Calculated properties

Q: What does DD-r2SCAN give for Al on N's site in wurtzite AlN (P63mc) (net spin 3 μB at charge +1 and 2 μB at charge 0) (remark: the carrier changes its orbital on the way; from an extrapolated curve; such barriers missed their lab check, and real ones can be far lower)?
A: The height of the crossing point above the initial-state minimum in the configuration coordinate diagram, electron capture at q = +1 is 1.14 eV.

Q: What does harmonic transition-state theory on RPBE//rev-vdW-DF2 give for the reaction SiH$_{3}$N(CH$_{3}$)$_{2}$* → N(CH$_{3}$)$_{2}$* + SiH$_{3}$* on Si-terminated C54-TiSi$_{2}$(111) precovered with 10.3 Cl per nm² (1.36 nm² cell) (remark: the surface itself rearranges; the layer rearranges into a lower form than its reference; it may split as it lands; the layer has a lower arrangement that the search missed; the barrier may be too high, as the path starts above the reactants' lowest state; counts from the reactant's rearranged layer; the top may be too high, as its layer is in a higher form than the reactant's; may include a further rebuilding of the surface; DFT didn't follow the whole path; may be too fast, as any rise to the separated fragments isn't counted; the reactant is unbound in this method, so this means little)?
A: The log₁₀ of the forward rate constant k$_{f}$ (s⁻¹) at 200 °C is -26.1, the log₁₀ of the forward rate constant k$_{f}$ (s⁻¹) at 300 °C is -19.7 and the log₁₀ of the forward rate constant k$_{f}$ (s⁻¹) at 400 °C is -15.3.

Q: What does r2SCAN on HSE06 geometries give for a Fe-for-Hf substitution ($\mathrm{Fe_{Hf}}$) in zircon-type HfSiO$_{4}$ (charge +1, spin 7/2, about C1 symmetry, nucleus: O with 1 Si at 1.66 Å and 1 Hf at 2.13 Å, 2.82 Å from the atom with the most spin) (remark: in a test radical the isotropic part was over 25% off the all-electron value)?
A: The ¹⁷O isotropic hyperfine coupling constant is -11.5 MHz and the anisotropic part b of the ¹⁷O hyperfine interaction (A∥ = a$_{iso}$ + 2b) is -14.1 MHz.

Task: estimate the rev-vdW-DF2 result for an ordered monolayer of the carboxylic acid C3H6O2 (R-COOH → RCOO* + ½ H2, R = ethyl) on adsorbate-free Rh(111) surface (5.36 molecules per nm², 1 per cell).
Answer: avg. no. of bonds to substrate 2 per molecule and average distance from the adsorbate's O to the surface Rh atoms it is bonded to 2.08 Å

Q: What does PBE0-D3(BJ)//ωB97X-D3(BJ) give for the gas-phase dissociative ionization e⁻ + TeH(hmds) → Te(hmds) + H⁺ + 2 e⁻ (hmds: bis(trimethylsilyl)amido) (remark: not checked against measurements)?
A: The reaction threshold energy from thermochemistry at 0 K is 16.12 eV.

Task: estimate the HSE06 on r2SCAN geometries result for an In atom (neighbours O at 2.08, 2.09, 2.22 and 2.27 Å; nearest metal Zn at 2.97 Å; 1.92 Å from the defect) with the most spin in its sphere at an O vacancy with one H 3.9 Å away (charge 0; as H on metal; the missing O was bonded to 1 In and 3 Zn; the metals nearest to the vacant site are In at 1.9 Å, Zn at 1.9 Å, In at 2.4 Å, In at 2.6 Å and Zn at 3.2 Å) in amorphous InZnO_x (In/Zn = 1/2) (remark: not checked against measurements; a learned potential made the glass; it may ionize in a larger cell; this method's Ga and In couplings were 30 to 70% too small in two measured radicals; the isotropic part lacks core polarization; this form is never the stable one in HSE06).
Answer: a$_{iso}$(¹¹⁵In) 1998 MHz, principal ¹¹⁵In hyperfine coupling constant of least magnitude 1942 MHz, ¹¹⁵In hyperfine coupling tensor principal component (intermediate in magnitude) 1950 MHz and strongest principal hyperfine coupling to the indium-115 nucleus 2102 MHz

Task: estimate the DD-r2SCAN result for a complex of a F-for-O substitution and a Sr-for-Hf substitution ($\mathrm{F_{O}}$–$\mathrm{Sr_{Hf}}$) in ordered Hf$_{0.5}$Zr$_{0.5}$O$_{2}$ (Pc, monoclinic) (an ordered alloy, in its lowest form at each charge) (remark: unreliable, as a carrier is only weakly bound; not checked against measurements).
Answer: strain derivative of the defect formation energy, dE_f/dε, for biaxial tension in the (001) plane, q = -3, E$_{F}$ at the VBM -163 meV/% and rate of change of formation energy with axial tensile strain, stress applied along [100] only, charge -3, electron chemical potential at the valence band maximum -3 meV/%

Task: estimate the LAK on r2SCAN geometries result for bulk GaSb (F-43m) in which 1.56% of the antimony sites are occupied by carbon (impurity density 2.7×10²⁰ cm⁻³) (periodic array of neutral dopants, at the undoped r2SCAN+rVV10 lattice, no spin-orbit coupling) (remark: not checked against measurements).
Answer: number of free holes per dopant atom 1

Task: estimate the HSE06 on r2SCAN geometries result for an O atom (bonded to 2 Ga and 1 Zn; 2.91 Å from the defect) at an O vacancy holding one H (charge -1; as H on metal; the missing O was bonded to 2 Ga and 1 Zn; nearest metals Ga at 1.8 Å, Ga at 1.9 Å, Ga at 3.1 Å, Ga at 3.1 Å and Zn at 3.3 Å) in amorphous GaZnO_x (Ga/Zn = 2/1) (remark: such values missed their lab check; a learned potential made the glass; metals trap two of the electrons).
Answer: nuclear quadrupole coupling constant C_Q of ¹⁷O 3.12 MHz

Q: What does rev-vdW-DF2 give for the band of the C-H stretch of CH bonded to two C and Ru (5 modes per cell) at the reacting site after the step O-H* + RuCp2 → O-Ru(C5H5)* + CpH on hydroxylated α-Al$_{2}$O$_{3}$(0001) (15.3 bridging OH/nm²) (1.4 nm² cell) (remark: the product may have lower forms)?
A: The average length of the stretching bonds is 1.091 Å.

Task: estimate the HSE06-D3(BJ)//r2SCAN+rVV10 result for the reaction O-H* + Sn(NMe2)4 → O-Sn(NMe2)3* + HNMe2 (first ligand exchange) on anatase TiO$_{2}$(001) surface hydroxylated with 4.7 singly coordinated (terminal) OH per nm² (1.28 nm² cell) (remark: r2SCAN+rVV10 missed its lab check on barriers; a barrierless path may exist; a higher saddle may lie on the way; other bonds change too; the saddle covers only a later part of the step).
Answer: overall activation energy, largest rise from any state to a later one, with desorption included 0.30 eV

Task: estimate the HSE06 result for C on Si's site next to Mg on Si's site in 4H-SiC (P63mc) (4H polytype, charge +1, spin 3/2, on the hexagonal site of Si and the quasi-cubic site of Si, about Cs symmetry, nucleus: Si with 4 C at 1.87 to 1.88 Å, 1.87 Å from the atom with the most spin).
Answer: N↑ − N↓ in the atom's Voronoi cell 0.007 electrons, site-projected net spin of s character (PAW sphere) -0.004 electrons, spin-up minus spin-down p occupation in the atom's PAW sphere -0.009 electrons and integrated d spin density inside the atomic PAW sphere 0.010 electrons

Q: What does r2SCAN on HSE06 geometries give for a complex of a Mn-for-Ga substitution and a Sc-for-Ga substitution ($\mathrm{Mn_{Ga}}$–$\mathrm{Sc_{Ga}}$) in hexagonal GaN (charge -1, spin 5/2, about Cs symmetry, nucleus: Sc with 4 N at 2.02 to 2.07 Å, part of the defect, 3.2 Å from the atom with the most spin) (remark: not checked against measurements)?
A: The eQV_zz/h at the ⁴⁵Sc nucleus is 7.98 MHz.

Q: What does HSE06 on r2SCAN+rVV10 geometries give for CuInP$_{2}$Se$_{6}$ monolayer, CuInP$_{2}$S$_{6}$ structure type (at -1% biaxial strain, in a form with no polar shift, on the polar form's lattice) (remark: not checked against measurements)?
A: The ΔE relative to the polar state is 75.13 meV per 10-atom cell.

Q: What does r2SCAN+rVV10 give for a C atom (in CH3; bonded to 3 H, and to Si of the surface) of reacted AlMe2(OiPr) (split into C4H10AlClO (with Cl from the slab, with no bond to the surface) and CH3 (on Si)) on chlorine-passivated Si(111) surface with one Cl per outermost Si atom (coverage 0.87 per nm²) (remark: other products may be lower)?
A: The length of the C–H bond is 1.09 Å, the bond length between adsorbate C and surface Si is 1.88 Å and the vertical distance above the highest heavy atom of the adsorbate-free surface is -0.1 Å.

Task: estimate the r2SCAN on HSE06 geometries result for a complex of a Nb-for-Zr substitution and a Si-for-Zr substitution ($\mathrm{Nb_{Zr}}$–$\mathrm{Si_{Zr}}$) in monoclinic ZrO$_{2}$ (charge 0, spin 1/2, about C1 symmetry, nucleus: O with 1 Nb at 2.01 Å and 2 Zr at 2.09 to 2.13 Å, 2.01 Å from the atom with the most spin) (remark: in a test radical the isotropic part was over 25% off the all-electron value).
Answer: ¹⁷O isotropic hyperfine coupling constant -0.58 MHz and anisotropic part b of the ¹⁷O hyperfine interaction (A∥ = a$_{iso}$ + 2b) -4.63 MHz

Task: estimate the BEEF-vdW on rev-vdW-DF2 geometries result for an ordered monolayer of the carboxylic acid C13H23F3O2 (R-COOH → RCOO* + ½ H2, R = 12,12,12-trifluorododecyl) on bare Al(111) (4.15 molecules per nm², 2 per cell) (remark: not checked against measurements).
Answer: work function of the bare surface 4.27 eV

Task: estimate the r2SCAN result for the B vacancy ($\mathrm{V_{B}}$) in h-BN (net spin 1 μB at charge -2 and 0 μB at charge -3, in a metastable form at charge -3) (remark: an unsure charge correction).
Answer: mass-weighted atomic displacement between the relaxed -2 and -3 charge states 2.43 amu^½ Å and peak atomic displacement for the -2/-3 charge-state pair 0.38 Å

Q: What does optB88-vdW//rev-vdW-DF2 give for CH3CH2OH adsorbed on Ru(0001) precovered with 1.3 hfac per nm² (1.59 nm² cell, hfac: hexafluoroacetylacetonate) (remark: the same calculation in rev-vdW-DF2 missed its lab check on clean surfaces; the clean surface's cell may differ in width)?
A: The adsorption energy difference from the bare surface (positive if weaker) is -0.58 eV.

Q: What does PBEsol give for the band of the bend of CH bonded to two C and Ru (mixed with the C-C stretch of CH bonded to two C and Ru; the highest in wavenumber of 4 such; one mode per cell) at the reacting site after the step N-H* + Ru(EtCp)(dmpd) → N-Ru(EtCp)* + Hdmpd (dmpd = 2,4-dimethylpentadienyl) on (0001) face of beta-Si$_{3}$N$_{4}$ carrying 6.0 NH$_{2}$ sites and 6.0 NH sites per nm² (1.5 nm² cell) (remark: not checked against measurements; the product may have lower forms)?
A: The IR intensity per cell from the dynamic dipole normal to the surface is 0.0 km/mol.

Task: estimate the optB88-vdW//rev-vdW-DF2 result for SiH$_{3}$SiH$_{2}$* → SiH$_{3}$* + SiH$_{2}$* on Si/Ti-terminated Ti$_{5}$Si$_{3}$(0001) (remark: the same calculation in rev-vdW-DF2 missed its lab check; the program warned about an electronic state; an earlier saddle may be higher).
Answer: reaction barrier measured from the adsorbed reactant 0.60 eV

Task: estimate the r2SCAN+rVV10 result for the band of the Si-O stretch of OH bonded to Si (mixed with the bend of OH bonded to Si; motion of the slab's own bonds; the higher in wavenumber of 2 such; 3 modes per cell) at the reacting site before the step O-H* + HfCl4 → O-HfCl3* + HCl on Si$_{0.5}$Ge$_{0.5}$(100) with OH bonded to each dimer's Si and H bonded to its Ge, alternating from side to side along the dimer row (1.2 nm² cell) (remark: one random arrangement of the alloy).
Answer: harmonic wavenumber of the lowest mode in the band 880 cm^-1 and max. harmonic freq. in the band 884 cm^-1

Q: What does HSE06 on r2SCAN geometries give for an O atom (bonded to 2 In and 2 Ga; 2.61 Å from the defect) at an O vacancy (charge 0; the missing O was bonded to 2 In and 1 Ga; nearest metals In at 1.7 Å, Ga at 1.9 Å, In at 2.4 Å, In at 3.4 Å and In at 3.4 Å) in amorphous InGaO_x (In/Ga = 2/1) (remark: such values missed their lab check; a learned potential made the glass; it may ionize in a larger cell)?
A: The nuclear quadrupole coupling constant C_Q of ¹⁷O is 2.07 MHz.

Task: estimate the r2SCAN result for an ordered alloy with Ti on 1 of 16 Mo sites in Mo (Im-3m) (neutral Mo15Ti cell of symmetry Pm-3m, in tension along [100], other stresses relaxed).
Answer: σ$_{true}$ at 1% tensile strain 3.78 GPa, σ$_{true}$ at 2.5% tensile strain 9.10 GPa, σ$_{true}$ at 5% tensile strain 17.0 GPa, σ$_{true}$ at 7.5% tensile strain 23.5 GPa, σ$_{true}$ at 10% tensile strain 28.5 GPa and σ$_{true}$ at 12.5% tensile strain 30.9 GPa